DFT results

## PbFe2ZrO6 (#146)
PW91 results
mh* (harmonic average over directions): 1.637 m0
largest local magnetic moment (spin contribution): 3.765 μB

## Si5GeN8 (#9), +4.5% shear, axes [001] and [010]
GFN1-xTB (tight binding) results
mh* (harmonic average over directions): 2.441 m0
strain energy Es: 6.005 meV/atom
shearing stress (τ): 3.671 GPa

## Ca2OI2 (#65)
PBE results
remark: doubtful
mh* (harmonic average over directions): 0.510 m0

## InAlO3 (#8)
mBJ results
remark: doubtful
mh* (harmonic average over directions): 4.667 m0

## SnGa4Se7 (#7)
PBEsol results
remark: doubtful
mh* (harmonic average over directions): 1.396 m0

## InGaO3 (R32)
PBE results
remark: doubtful
mh* (harmonic average over directions): 2.574 m0

## Pb2TiSnO6 (#123)
mBJ results
remark: doubtful
mh* (harmonic average over directions): 0.634 m0

## MgZn4O5 (#160), biaxial ε∥ = +0.5%, (0001) plane
PBEsol results
mh* (harmonic average over directions): 0.539 m0
strain energy Es: 0.436 meV/atom
average in-plane stress (σxx + σyy)/2 (tensile > 0): 1.235 GPa

## Ga5B2N7 (#160)
r2SCAN results
mh* (harmonic average over directions): 0.497 m0

## Pb3ZrTi2O9 (#25), under uniaxial strain of +1.5% in the [100] direction
PBEsol results
mh* (harmonic average over directions): 0.503 m0
strain energy Es: 1.346 meV/atom
σ (uniaxial, tension positive): 2.245 GPa

## ferruccite (NaBF4)
LAK results
remark: doubtful
mh* (harmonic average over directions): 7.254 m0

## LiCu7O4 (#12)
PBEsol results
mh* (harmonic average over directions): 0.446 m0

## MoSn2 (P6422)
r2SCAN results
mh* (harmonic average over directions): 0.753 m0

## SiPBr (#46)
PBE+D3(BJ) results
remark: doubtful
mh* (harmonic average over directions): 0.979 m0

## Ca2TiPtO6 (C2/m), +0.5% biaxial strain in the (010) plane
PBEsol results
mh* (harmonic average over directions): 2.836 m0
strain energy Es: 0.543 meV/atom
average in-plane stress (σxx + σyy)/2 (tensile > 0): 1.945 GPa

## Zn6GaAl3O12 (Cm), +2% uniaxial strain along [001], other dimensions held
PBE results
mh* (harmonic average over directions): 1.147 m0
strain energy Es: 3.003 meV/atom
σ (uniaxial, tension positive): 4.296 GPa

## KInTe2 (#140), biaxial ε∥ = +1.5%, (110) plane
GLLB-SC results
mh* (harmonic average over directions): 0.737 m0

## Ba2ZrTiO6 (#25)
GLLB-SC results
remark: doubtful
mh* (harmonic average over directions): 1.478 m0

## Zn8SSe4Te3 (#156)
LDA results
remark: doubtful: the gap is so narrow that the bands may be inverted
mh* (harmonic average over directions): 0.229 m0

## Ga3AlP4 (#8), biaxial ε∥ = -1%, (010) plane
r2SCAN results
mh* (harmonic average over directions): 0.274 m0
strain energy Es: 2.655 meV/atom
average in-plane stress (σxx + σyy)/2 (tensile > 0): -2.009 GPa

## YIn2Ga9N12 (#1), biaxial ε∥ = +3%, (010) plane
PBE results
remark: doubtful
mh* (harmonic average over directions): 0.327 m0

## In2AlP2Sb (Imm2), +2% uniaxial strain along [001], other dimensions held
r2SCAN results
mh* (harmonic average over directions): 0.149 m0
strain energy Es: 3.050 meV/atom
σ (uniaxial, tension positive): 1.833 GPa

## K4OI2 (#139), biaxial ε∥ = +2%, (100) plane
PBE results
remark: doubtful: the differences between the cells may be largely numerical noise or rounding
mh* (harmonic average over directions): 1.728 m0

## InGa2AlO6 (R3), -2.25% uniaxial strain along [1-100], other dimensions held
LDA results
remark: doubtful
mh* (harmonic average over directions): 1.418 m0